HfTi₂VO₈ [Cm] was studied in DFT-r2SCAN, where its maximum atom-resolved spin moment equals 0.799 μ_B.
Within DFT-HSE06, Co4B6O13 [I-43m] (remark: not the ground state) is found to have a calculated largest energy gap near the Fermi level of 4.654 eV, a calculated E_LUMO − E_HOMO of 4.654 eV and a maximum atom-resolved spin moment of 2.629 μ_B.
Within mBEEF, the (10-10) surface of TaMoN2 [P-3m1] (12.4 Å film) is found to have a vacuum work function of 4.2 eV.
Within DFT-PBEsol, a thin film exposing the (111) face of YbPb₃ (about 8 Å thick) is found to have an a of 6.807 Å, a mean NN distance of 3.328 Å and an out-of-plane distance between the outermost atoms of 5.645 Å.
The (110) face of HfZr₂Ag [P4/mmm] (8.9 Å film) was studied in DFT (LDA), where its near-Fermi-level density of states (DOS, window half-width ≈ 0.2 eV) equals 1.318 states/eV per atom.
ordered Ta₀.₂₅Nb₀.₇₅P [Cm] was studied in DFT-r2SCAN, where its atomic volume equals 15 Å^3/atom.
The (101) face of MgIn₂Po₄ [I4̄2m] (11.4 Å film) was studied in r²SCAN+D3(BJ)-ATM (remark: doubtful: it includes the strain energy of another functional's geometry), where its surface energy σ equals 0.4 J/m².
Within SevenNet-0 (machine-learned potential), the (112̄0) face of FeCu₂Al₄ [R3̄m] (10.2 Å film) is found to have a surface energy σ of 1.1 J/m².